Simulation summary

Task: estimate the GGA-PBEsol result for Nb at a Σ3(110) twist GB in bcc Mo (1 solute atom per 0.84 nm²) (remark: only its sign in r2SCAN was checked against measurements).
Answer: Rice-Wang change in the work of separation per solute atom (negative if embrittling) (solute at its most stable site on either fracture surface) -0.23 eV